A surface Al atom (bonded to 5 O; 1.4 Å below the adsorbate-free surface's top heavy atom) beside the adsorbed product of the step O-MoF5* + H2O → O-MoF4(OH)* + HF (earlier: MoF6 binds at O-H and loses F as HF) on hydroxylated α-Al2O3(0001), with 15.3 bridging OH per nm² (coverage 0.73 per nm²) was studied in PBEsol ΔSCF on r2SCAN+rVV10 geometries (remark: its lab check passed, but had no case like this; the product may have lower forms), where its Al 2p3/2 binding energy shift relative to the substrate peak equals 0.53 eV.